Q: What does HSE give for interstitial Co in ZrO2 [P42/nmc] (remark: a lower state may be missing; less sure for a partly filled d or f shell; the host's gap may be too narrow; this method missed its lab check)?
A: The (+2/+1) defect level above the top of the valence band is 3.35 eV and the (+2/+1) defect level below the bottom of the conduction band is 2.39 eV.

Q: What does rev-vdW-DF2 give for Fe_W + H adatom pair in a suspended 2H-WSe₂ monolayer (remark: the same atoms are lower as another defect; its spin or shape changed in this method; such values missed their lab check)?
A: The (+1/0) defect level above the top of the valence band is 0.32 eV, the (+1/0) defect level below the bottom of the conduction band is 1.28 eV, the position of the +1/0 defect transition level relative to E_vac is -5.00 eV, the (0/-1) defect level above the top of the valence band is 1.17 eV, the (0/-1) defect level below the bottom of the conduction band is 0.43 eV and the position of the 0/-1 defect transition level relative to E_vac is -4.14 eV.

Q: What does DD-RSH-CAM give for an O substitutional on C (O_C) in 4H-SiC (at the 2b Wyckoff position with 4 Si nearest neighbours, average distance 1.88 Å)?
A: The (+2/+1) defect level above the top of the valence band is 2.18 eV, the (+2/+1) defect level below the bottom of the conduction band is 1.16 eV, the (+1/0) defect level above the top of the valence band is 2.59 eV and the (+1/0) defect level below the bottom of the conduction band is 0.75 eV.

Task: estimate the rev-vdW-DF2 result for S_Ge point defect in unsupported puckered 2D GeS (remark: an unsure charge correction; such values missed their lab check).
Answer: (+2/+1) defect level above the top of the valence band -0.39 eV, (+2/+1) defect level below the bottom of the conduction band 2.04 eV and position of the +2/+1 defect transition level relative to E_vac -5.54 eV